Simulation summary

When Co2In6Mg3Rb (#191) is calculated with r2SCAN meta-GGA, the crystallographic density Dx is 5.93 g/cc, the formation energy ΔEcp relative to the most competing phases is 56 meV/atom, the E_coh is 2.58 eV atom⁻¹ and the D(EF) is 0.39 per eV per atom.
We ran GGA-PBE on LiGaSeS (P21/c) and found that its crystallographic density Dx is 3.41 g/cc and its E_coh is 3.42 eV atom⁻¹.
We ran r²SCAN+U on O28Rb6V11 (#1) and found that its crystallographic density Dx is 3.61 g/cc and its formation energy ΔEcp relative to the most competing phases is 38 meV/atom.
When Be2F7Sc (#5) is calculated with r2SCAN meta-GGA, the crystallographic density Dx is 2.62 g/cc, the formation energy ΔEcp relative to the most competing phases is 16 meV/atom and the E_coh is 5.57 eV atom⁻¹.